DFT results

At the TPSSh level, Au2N2C2SO (Pm) (+2% (001) biaxial strain) shows a calculated minimum direct band gap of 3.087 eV.
According to DFT-LDA, AlAsSiSe (P3m1) (+2% uniaxial strain along [11-20]) has a calculated energy band gap of 0.45 eV.
According to rVV10, BiBr3 (C2/m) (+0.5% (001) biaxial strain) has a lowest q = 0 optical phonon frequency ν_opt (minus sign if imaginary) of 33.29 cm^-1.
Experiment gives unstrained Cu (fcc, Fm-3m) a resistivity of 1.7 μΩ cm (bulk). At the GGA-PBEsol level, fcc Cu (shear strain of +5.4% between the [001] and [110] directions) shows an electron-phonon resistivity at 300 K of 1.7 micro-ohm cm.
At the DD-RSH-CAM level, Bi2O2Se (I4/mmm) shows a calculated minimum direct band gap of 2.095 eV.
According to r²SCAN, CuAl5 (I4/mcm) has an electron-phonon resistivity at 300 K of 11.6 micro-ohm cm.
At the GGA-PBEsol level, Y2InCu3O6 (C2/m) shows an E_form of -1.97 eV per atom.
At the r2SCAN-L level, Nb2PtAl3 (P3m1) shows a density of states N(E) averaged over approximately E_F ± 0.2 eV of 0.720 states/eV per atom.
According to rVV10, Sn2PbGeSe2Te2 (Pm) (+0.8% (001) biaxial strain) has a calculated minimum direct band gap of 0.455 eV.
At the HSE level, AgHfPO5 (C2/c) shows an atomic volume of 13.2 Å^3/atom.
At the r²SCAN level, TaPtIn (F-43m) shows an E_form of -0.51 eV per atom.
According to r2SCAN+rVV10, TiPdP (P-62m) has an atomic volume of 14.2 Å^3/atom.
According to LDA+U, BeZn2Te3 (P3m1) (under 0.5 GPa pressure) has an atomic volume of 25.0 Å^3/atom.
At the r²SCAN level, Re2FeSn3 (Cmmm) (constrained to the Mn2FeSn3 lattice) (remark: doubtful) shows a lowest q = 0 optical phonon frequency ν_opt (minus sign if imaginary) of 29.93 cm^-1.
According to GGA-PBEsol, MnNiPdO6 (P312) (remark: doubtful: it includes the strain energy of another functional's geometry) has an E_form of -0.97 eV per atom.
At the SCAN+rVV10 level, TaRuBi (F-43m) shows an orientationally averaged effective hole mass (harmonic average) of 0.613 m0.